First-principles data

At the PBE0-D3(BJ) level, the gas-phase reaction Co(CO)2(NO)(PEt3) → Co(CO)(NO)(PEt3) + CO shows a Co-C distance to the leaving ligand in the reactant of 1.774 Å, a total Wiberg-Mayer bond order to the leaving ligand of 0.75, a relaxed force constant of the bond that breaks of 264 N/m, a Bader charge on the leaving ligand in the reactant of -0.22 e and an electronic dissociation energy to unrelaxed fragments of 194 kJ/mol. According to PBE0-D3(BJ), the gas-phase reaction CoEt(CO)4 → CoEt(CO)3 + CO has a Co-C distance to the leaving ligand in the reactant of 1.779 Å, a total Wiberg-Mayer bond order to the leaving ligand of 0.65, a relaxed force constant of the bond that breaks of 251 N/m, a Bader charge on the leaving ligand in the reactant of -0.12 e and an electronic dissociation energy to unrelaxed fragments of 180 kJ/mol. At the PBE0-D3(BJ) level, the gas-phase reaction CoCp(CO)(py) → CoCp(py) + CO (py: pyridine) (remark: a ground state's spin is unsure) shows a Co-C distance to the leaving ligand in the reactant of 1.787 Å, a total Wiberg-Mayer bond order to the leaving ligand of 0.95, a relaxed force constant of the bond that breaks of 258 N/m, a Bader charge on the leaving ligand in the reactant of -0.30 e and an electronic dissociation energy to unrelaxed fragments of 173 kJ/mol. At the PBE0-D3(BJ) level, the gas-phase reaction CoCp(CO)(thf) → CoCp(thf) + CO (thf: tetrahydrofuran) (remark: a ground state's spin is unsure) shows a Co-C distance to the leaving ligand in the reactant of 1.780 Å, a total Wiberg-Mayer bond order to the leaving ligand of 0.97, a relaxed force constant of the bond that breaks of 277 N/m, a Bader charge on the leaving ligand in the reactant of -0.30 e and an electronic dissociation energy to unrelaxed fragments of 197 kJ/mol. According to PBE0-D3(BJ), the gas-phase reaction Co(acac)(CO)2 → Co(acac)(CO) + CO (acac: acetylacetonato) (remark: a ground state's spin is unsure) has a Co-C distance to the leaving ligand in the reactant of 1.844 Å, a total Wiberg-Mayer bond order to the leaving ligand of 0.73, a relaxed force constant of the bond that breaks of 180 N/m, a Bader charge on the leaving ligand in the reactant of -0.16 e and an electronic dissociation energy to unrelaxed fragments of 127 kJ/mol. At the PBE0-D3(BJ) level, the gas-phase reaction CoCp(C2Me2)(CO) → CoCp(CO) + butyne (C2Me2: 2-butyne, butyne: 2-butyne) shows a Co-C distance to the leaving ligand in the reactant of 1.974 Å, a total Wiberg-Mayer bond order to the leaving ligand of 0.93, a Bader charge on the leaving ligand in the reactant of -0.14 e and an electronic dissociation energy to unrelaxed fragments of 166 kJ/mol. According to PBE0-D3(BJ), the gas-phase reaction CoMe(CO)4 → CoMe(CO)3 + CO has a Co-C distance to the leaving ligand in the reactant of 1.779 Å, a total Wiberg-Mayer bond order to the leaving ligand of 0.66, a relaxed force constant of the bond that breaks of 249 N/m, a Bader charge on the leaving ligand in the reactant of -0.12 e and an electronic dissociation energy to unrelaxed fragments of 180 kJ/mol.